Simulation summary

compound; space group; theory; remark; Pugh's ratio B/G; compressional wave velocity [km s⁻¹]; transverse elastic wave velocity vt [km s⁻¹]; Debye-averaged speed of sound [km s⁻¹]; ΘD [K]; minimum lattice contribution to the thermal conductivity [W/(m·K)]
ZrMnO₃; R3c; r2SCAN+U; -; 2.35; 7.23; 3.77; 4.22; 545; 1.5
TaZrHf₂N; P4/mmm; r²SCAN; metallic, and in good metals electrons carry most of the heat; 1.75; 5.01; 2.85; 3.17; 362; 0.88